First-principles data

| Crystal | Symmetry | System | Method | γ_surf [J/m²] |
|---|---|---|---|---|
| VRuO4 (010) | Cmmm | 13.1 Å thick | DFT (LDA) | 1.0 |